Simulation summary

formula, space group, system, theory, remark, result
non-crystalline InGaZnO₄ formed by cooling at 270 kelvin per picosecond, -, "O atom (bonded to 1 In, 1 Ga and 1 Zn; 3.18 Å from the defect) at interstitial H (charge +1; as a hydroxyl; nearest metals Zn at 2.5 Å, Ga at 2.6 Å, In at 2.6 Å, Zn at 2.9 Å and In at 3.1 Å)", LAK on r2SCAN geometries, such values missed their lab check; a learned potential made the glass, ¹⁷O quadrupole coupling constant (C_Q) 4.86 MHz
the gas-phase dissociative electron attachment e⁻ + PH(NMe2) → P(NMe2)⁻ + H, -, -, PBE0-D3(BJ)//ωB97X-D3(BJ), not checked against measurements, thermodynamic threshold (T = 0 K) 2.48 eV
In-substituted m-phase HfO₂ (P21/c) with an In cation fraction of 12.5% and a compensating O-vacancy fraction of 3.12%, -, "fully relaxed, single Hf₂₈In₄O₆₂ SQS", HSE06, not checked against measurements, "shortest pseudocubic lattice parameter 5.155 Å; bpc (apc ≤ bpc ≤ cpc) 5.167 Å; max(apc, bpc, cpc) 5.318 Å"
a free-standing (001) film of 12 cation layers cut from polar orthorhombic (Pca21) HfO2, -, "polar axis c, bare, faces named by its polarization as cut", one-shot HSE06 on r2SCAN+rVV10 orbitals and geometries, not checked against measurements, E_rel of the parent crystal (reference: bulk monoclinic P21/c) 71.9 meV per cation
bare W(110) versus amorphous Si3N4 with 4.3 NH2 and 4.3 NH per nm², -, "initial uptake of bis(ethylbenzene)molybdenum after the inhibitor butanal (100 Pa; a layer with a one-molecule gap in each cell wherever it stays), precursor at 10 Pa", transition-state theory on rev-vdW-DF2//r2SCAN+rVV10 (no better than guessing on published processes), "this method missed its lab check on sticking probabilities; first steps on ideal surfaces, not a film's selectivity; one patch of a glass that a learned potential made; the slab has a lower form; this approach missed its lab check on selectivity; uptake on Si3N4 is rough; uptake on W(110) may be too high", log10 of the relative uptake rate on W(110) versus Si₃N₄ at 150 °C 17.7; log10 of the relative uptake rate on W(110) versus Si₃N₄ at 250 °C 14.4; log10 of the relative uptake rate on W(110) versus Si₃N₄ at 350 °C 12.1
Si(100)-(2×1):Cl with one Cl per dimer atom, -, "etch step (*Si)2(*SiCl)Si• + ClF3(g) → (*Si)2(*SiCl)SiF + ClF2(g) (the dangling bond taking F from ClF3), 1.18 nm² supercell", HSE06-D3(BJ)//r2SCAN+rVV10 with a ωB97M-V cluster correction, not checked against measurements; other bonds change too, reaction energy from separated reactants to adsorbed products -6.59 eV
W4 cluster on Mo(110), -, "lowest-energy geometry found, no chemical reaction with the support", PBEsol, the same calculation in r2SCAN+rVV10 missed its lab check, per-atom dissociation energy of the supported cluster into isolated adatoms 0.62 eV; dissociation energy for loss of one atom as an isolated adatom 1.24 eV; formation energy per atom relative to the bulk metal 1.19 eV; mean adsorption energy per atom relative to free atoms (positive = exothermic) 7.96 eV; energy required to break up into separate 2- and 2-atom clusters on the surface 1.33 eV
the gas-phase reaction ScCl3 → ScCl2 + Cl, -, -, rev-vdW-DF2//PBE0-D3(BJ), not checked against measurements, 298 K enthalpy of reaction 494.5 kJ mol⁻¹
bare Ru(0001), -, "(cyclopentadienyl)tris(dimethylamido)hafnium adsorbed on a full inhibitor layer of ethanol (bound by EtOH → C2H5O* + ½ H2; 5.7 per nm²), less one molecule per cell,, 1.57 nm² cell", transition-state theory on r2SCAN+rVV10, not checked against measurements; with estimated vibrations, "log10[k_des,mol (s⁻¹)] at 150 °C 12.1"
"Pca2₁ ZrO₂ with 12.5% Nd on cation sites, compensated by vacancies on 3.12% of O sites", -, "fully relaxed, single Zr₂₈Nd₄O₆₂ SQS", r2SCAN+rVV10, not checked against measurements; the polar phase is strongly distorted, a-axis lattice constant 5.257 Å; b-axis lattice constant 5.133 Å; unit-cell dimension along the c axis 5.175 Å
gas-phase reaction SnMe3(NEtMe) → SnMe2(NEtMe) + Me, -, -, a collision-limit estimate on ωB97M-V//PBE0-D3(BJ), not checked against measurements, "upper-bound log10 k(p→∞) at 200 °C, with k in s⁻¹ -12.4; upper-bound log10 k(p→∞) at 300 °C, with k in s⁻¹ -7.0; upper-bound log10 k(p→∞) at 400 °C, with k in s⁻¹ -3.3"
am-Ga₂O₃, -, "Ga atom (bonded to 5 O; 2.96 Å from the defect) at an O vacancy (charge +2; the missing O was bonded to 3 Ga; nearest metals Ga at 2.4 Å, Ga at 2.4 Å, Ga at 3.0 Å, Ga at 3.2 Å and Ga at 3.5 Å)", HSE06 on r2SCAN geometries, such values missed their lab check; a learned potential made the glass; includes a lasting rearrangement of the glass, ⁷¹Ga QCC (C_Q) 38.8 MHz
uncovered (110) face of tungsten, -, "F atom (in F3Si; bonded to Si) of reacted SiF4 (split into F3Si (on W) and F (on W)), surface concentration Γ = 0.88 nm⁻²", r2SCAN ΔSCF on r2SCAN+rVV10 geometries, "its lab check passed, but had no case like this; other products may be lower", "F 1s core-level binding energy (CLBE, Fermi-level reference, aligned to one measured peak) 685.84 eV"
Si in place of one Al atom 4.0 Å below the Al-terminated Al3Ti(110) surface, -, -, rev-vdW-DF2, -, z(Si) − z(top atoms of clean surface) -3.98 Å; off-site relaxation distance of silicon 0.02 Å; closest silicon–titanium contact distance 2.59 Å; closest silicon–aluminum contact distance 2.88 Å; partial charge on Si from Bader analysis -1.25 e; largest host-lattice atomic displacement u_max 0.14 Å
"slab model of the tetragonal ZrO₂ (110) surface (P42/nmc, free-standing, 2 cation layers)", -, "(a, b, c) = (3.6, 3.6, 5.2) Å for indexing, 2:1 F-for-O exchange on both faces, 2 O replaced per face per 26 Å² cell", one-shot HSE06 on r2SCAN+rVV10 orbitals and geometries, "not checked against measurements; the film left that phase as it relaxed, and what it became depends on the search", "excess energy normalised to surface area, averaged over both sides, taking the crystal and free HF and H₂O at 0 K as zero -1.482 J m-2; energy with respect to the bulk monoclinic (P21/c) phase and isolated HF and H₂O molecules at 0 K -1126.7 meV per cation"
reaction Mo((CH3)3CN)2* → Mo(CH3C(CH2)(CH3)N)((CH3)3CN)* + H* on Si-terminated hexagonal MoSi2(10-11), -, -, RPBE//rev-vdW-DF2, this method puts whole depositions too far uphill, "energy change of the surface reaction, each species adsorbed on its own 0.05 eV"
amorphous In-Ga-Zn oxide (In:Ga:Zn = 4:2:3), -, "O atom (bonded to 1 In, 2 Ga and 1 Zn; 2.95 Å from the defect) at interstitial H (charge -1; as a hydroxyl; nearest metals Ga at 2.4 Å, Zn at 2.6 Å, Zn at 2.8 Å, In at 2.9 Å and Ga at 3.0 Å)", r2SCAN, "not checked against measurements; a learned potential made the glass; metals trap two of the electrons, and in HSE06 such forms are almost never as stable as charge +1; without the cell's charged background, about 0.2 eV higher per unit of positive charge; with the core hole its sign may differ", "initial-state contribution to the O 1s binding energy shift from the average over O atoms in the defect-free film 0.64 eV; O 1s binding energy shift in the initial-state approximation, relative to the same atom without the defect 0.21 eV"
antipolar orthorhombic (Pbca) Hf0.5Zr0.5O2 with Si on 6.25% of the cation sites, -, "clamped to the polar phase's (001) plane at -1% biaxial strain, in its own lowest orientation, one quasi-random Hf15Zr15Si2O64 cell", LDA, not checked against measurements, "shortest pseudocubic lattice parameter 4.929 Å; bpc (apc ≤ bpc ≤ cpc) 5.011 Å; max(apc, bpc, cpc) 5.174 Å"
reaction MoCp2(NH)* → MoCp2* + NH* on Mo/N-terminated β-Mo2N(001), -, -, harmonic transition-state theory on r2SCAN+rVV10//rev-vdW-DF2, "the same calculation in rev-vdW-DF2 missed its lab check on barriers; the barrier may be far too high, as the path may not begin at the reactant's lowest pose", "log10 of the reverse rate constant in s⁻¹ at 300 °C, per site at unit coverages 2.8"
CH3CH(CH3)NC(CH3)NC(CH3)CH3 adsorbed on Cu(111), -, -, r2SCAN+rVV10//rev-vdW-DF2, the same calculation in rev-vdW-DF2 missed its lab check on binding energies, harmonic Gibbs free energy of adsorption at 10 Pa and 200 °C 0.01 eV; harmonic Gibbs free energy of adsorption at 10 Pa and 300 °C 0.33 eV; harmonic Gibbs free energy of adsorption at 10 Pa and 400 °C 0.64 eV
aqueous [As(C2O4)(OH)4]⁻, -, "octahedral, singlet, ligand bound by 2 carboxyl O; ligand, in any protonation state: oxalate", ωB97M-V/SMD//B3LYP-D4 with no outer waters, -, IAO-derived charge on the arsenic atom 2.11 e; intrinsic atomic orbital charge on the oxalate ligand -1.28 e; ⟨q_IAO⟩ of the OH ligands -0.46 e; IAO charge on the most positive H 0.412 e
α-quartz O₂Si, "P3₂21, no. 154", "N–Sn defect pair (N_O–Sn_Si), charge 0, spin 1/2, about C1 symmetry, nucleus: O with 1 Si at 1.60 Å and 1 Sn at 1.92 Å, 3.12 Å from the atom with the most spin", r2SCAN on HSE06 geometries, in a test radical the isotropic part was over 25% off the all-electron value, isotropic part of the ¹⁷O hyperfine tensor -4.58 MHz; ¹⁷O axial hyperfine parameter b with A∥ = a + 2b -2.31 MHz
"transfer of one hydrogen atom from Ir(CH₂CHCH₂)₃* to the surface, leaving Ir(CH₂CHCH₂)₂(CH₂CHCH)*, on IrAl(110) (Al/Ir-terminated, 2.8 preadsorbed CH₂CHCH₂/nm²)", -, 1.79 nm² surface supercell, rev-vdW-DF2, -, C-H separation at the saddle point for the dissociating bond 1.53 Å; magnitude of the imaginary frequency at the transition state in the rigid-slab approximation 729 cm-1; net adsorbate charge at the transition state from Bader analysis -0.17 e; ZPVE correction to the forward barrier height -0.15 eV
amorphous In-Ga-Zn-O (In:Ga:Zn = 2:2:1), -, "O atom (bonded to 2 In and 1 Ga at 1.84 to 2.13 Å), defect-free, melt-quenched sample 7", LAK on r2SCAN geometries, such values missed their lab check; a learned potential made the glass, ¹⁷O quadrupole coupling constant (C_Q) 5.53 MHz
"interstitial Co in p-OSG (SiCOH), CH3/Si = 2/3", -, "q = 0 e, averaged over the simulation cells", r2SCAN, not checked against measurements; the glass is a bond-switching model; charge or spin leaves the guest in some cells; a saddle is unconfirmed; a lower path may be missing; an electronic state is unsure, migration barrier over 10 Å from the lowest-energy site 2.43 eV
rutile TiO₂, -, "(111) thin film commensurately strained to RhO₂, film space group C2/m", LDA, not checked against measurements; its symmetry isn't settled, strain energy with respect to the stress-free structure 31.4 meV per formula unit; mean in-plane stress (positive for tension) -5.4 GPa; in-plane lattice-mismatch strain via basal parameter a (negative if compressive) -2.71 %; in-plane strain imposed via lattice parameter c (positive = tensile) 4.85 %
wurtzite OZn, "P6₃mc, no. 186", "Ti atom occupying a Zn lattice site, charge state +2, free-carrier scattering neglected, defect concentration 1 × 10²⁰ cm⁻³", PBEsol (partly with r2SCAN force constants) + T-matrix and Boltzmann transport, the same calculation in r2SCAN missed its lab check on dopants that give free carriers; the defect's scattering is probably a little low, mean defect scattering rate of 1.5 THz phonons 1.4 ns⁻¹; mean defect scattering rate of 2 THz phonons 4.8 ns⁻¹; mean defect scattering rate of 3 THz phonons 41 ns⁻¹; mean defect scattering rate of 4 THz phonons 53 ns⁻¹
aqueous cleavage of the Si-O bond of Si(OH)2-O in the ring Si(OH)2O(Si(OH)2O) (a cluster model of strained SiO2) by acid hydrolysis with H3O⁺, -, "explicit solvation by 3 further H2O, 1 mol dm⁻³ etchant, by an associative mechanism", ωB97M-V/SMD//B3LYP-D4, "this method missed its lab check; the change with temperature is unreliable; the vibrations don't confirm a saddle; probably too high, as the hydronium must stay beside the bond", Δ‡G at 80 °C (greatest increase from the reactants or any preceding local minimum) 55.7 kJ mol⁻¹; log10(k_Eyring/s⁻¹) per bond at 80 °C with 1 mol/L etchant 4.6; Δ‡G at 160 °C (greatest increase from the reactants or any preceding local minimum) 71.3 kJ mol⁻¹; log10(k_Eyring/s⁻¹) per bond at 160 °C with 1 mol/L etchant 4.4
SiN(C(CH₃)(NCH(CH₃)₂))(CH(CH₃)₂)* on NiSi₂(111) (Si termination), -, -, rev-vdW-DF2, -, "d_min(N–Si), adsorbate N to surface Si 1.92 Å; d_min(Si–Ni), adsorbate Si to surface Ni 2.26 Å; shortest bond between an Si atom of the adsorbate and an Si atom of the surface 2.33 Å; longest carbon-carbon bond length in the adsorbate 1.53 Å; longest C-N bond length in the adsorbate 1.50 Å; intra-adsorbate N–Si bond length 1.79 Å"
complexation equilibrium [Ni(H₂O)₆]²⁺ + C₆H₄O₂²⁻ ⇌ [Ni(C₆H₄O₂)(H₂O)₄] + 2 H₂O in water, -, "ligand, in any protonation state: catecholate", PBE0-D3(BJ)/SMD//B3LYP-D4 with 12 explicit outer waters, the same calculation in ωB97M-V/SMD missed its lab check; the method's mean absolute error on like measurements is 2.2 log units, log10 of the complex formation constant at 25 °C 16.2
zinc blende Al0.75Sc0.25N with P on 8.33% of the anion sites, -, "fully relaxed, single Al₃₆Sc₁₂P₄N₄₄ SQS", r2SCAN, not checked against measurements, relative energy (wurtzite phase = 0) 108.6 meV per formula unit
amorphous In-Ga oxide (In:Ga = 1:1), -, "Ga atom (bonded to 4 O; 3.05 Å from the defect) at an O vacancy (charge 0; the missing O was bonded to 1 In and 2 Ga; nearest metals Ga at 1.6 Å, In at 1.6 Å, Ga at 2.7 Å, Ga at 3.0 Å and In at 3.2 Å)", LAK on r2SCAN geometries, such values missed their lab check; a learned potential made the glass, ⁷¹Ga QCC (C_Q) 10.2 MHz